DFT results

With r2SCAN+rVV10, we obtain for C10H20F2N2O2Si2 (P2_1/c, no. 14) an effective hole mass along a direction tilted 7° from the c axis of 3.9 m_e, a hole mass 7° off the bc-plane normal of 6.3 m_e and a m_h* along b of 6.7 m_e. With r2SCAN+rVV10, we obtain for PbBrCl (R-3m, no. 166) an effective mass of holes in the a–b plane of 1.9 m_e and a m_h* along c of 11 m_e. With r²SCAN, we obtain for BiMg2Na2P (P4mm, no. 99) an effective mass of holes in the a–b plane of 0.30 m_e and a m_h* along c of 10 m_e. With r²SCAN, we obtain for Rb2Li2HfO4 (C2/m) a hole effective mass perpendicular to the bc plane of 1.9 m_e, a m_h* along b of 3.8 m_e and a m_h* along c of 5.5 m_e.